Crystal, Symmetry, System, Theory, Result
Sc₃TaCo₄, "P4/mmm, #123", -2% biaxial strain in the (001) plane, GGA-PBEsol, "density of states within about 0.2 eV of the Fermi level 0.763 states/eV per atom; energy relative to the unstrained cell 8.082 meV/atom; mean in-plane stress, positive in tension -3.878 GPa"
Cr₂Ir, "Fd-3m, #227", "+1% biaxial strain in the (001) plane, other dimensions held", r2SCAN meta-GGA, "density of states within about 0.2 eV of the Fermi level 0.698 states/eV per atom; energy relative to the unstrained cell 5.138 meV/atom; mean in-plane stress, positive in tension 6.644 GPa"
Rh₄Pt, "R-3m, #166", -, GGA-PBEsol, density of states within about 0.2 eV of the Fermi level 1.371 states/eV per atom
MgLa2CoC, P4/mmm, at 6 GPa, HSE06 hybrid DFT, density of states within about 0.2 eV of the Fermi level 0.490 states/eV per atom
Y₂BiO₂, "I4/mmm, #139", +3.6% uniaxial strain along [100], GGA-PBEsol, "density of states within about 0.2 eV of the Fermi level 0.126 states/eV per atom; uniaxial stress, positive in tension 3.270 GPa"
Pd₅Au₂Cu, "I4/mmm, #139", +1.5% uniaxial strain along [100], r2SCAN meta-GGA, "density of states within about 0.2 eV of the Fermi level 0.916 states/eV per atom; energy relative to the unstrained cell 1.450 meV/atom; uniaxial stress, positive in tension 1.870 GPa"
Ag₇Pb₃, "C2/m, #12", at 5 GPa, r2SCAN meta-GGA, density of states within about 0.2 eV of the Fermi level 0.289 states/eV per atom
CrZn, "P4/nmm, #129", -, r2SCAN meta-GGA, density of states within about 0.2 eV of the Fermi level 0.678 states/eV per atom; mean Fermi velocity 2.910 10⁵ m/s